{"compound": "the reaction Cu(hfac)(vtms)* → Cu(vtms)* + hfac* on Al-terminated θ-CuAl2(001) precovered with 1.6 CH3CH(CH2)CH3 per nm²", "system": "1.83 nm² cell, hfac: hexafluoroacetylacetonate, vtms: vinyltrimethylsilane, SiC5H12", "method": "rev-vdW-DF2", "remark": "the layer has a lower arrangement that the search missed", "Cu-O bond length in the transition state (breaking bond) [angstrom]": 2.83, "abs(ν_imag) at the TS, rigid slab [1/cm]": 48, "net Bader charge of the adsorbate at the transition state [e]": -2.80, "ZPE correction to Ea,fwd [eV]": -0.02}